Simulation summary

Within r2SCAN+rVV10, C₆H₂BrF₃ (Pc) is found to have an average QTAIM charge of C of 0.29 e, an average QTAIM charge of H of 0.13 e, an average QTAIM charge of Br of 0.02 e and an average QTAIM charge of F of -0.69 e.
Within r2SCAN+U, Sr₂MnAsO₆ (I4/m) is found to have an average QTAIM charge of Sr of 1.63 e, an average QTAIM charge of Mn of 1.85 e, an average QTAIM charge of As of 2.85 e and an average QTAIM charge of O of -1.33 e.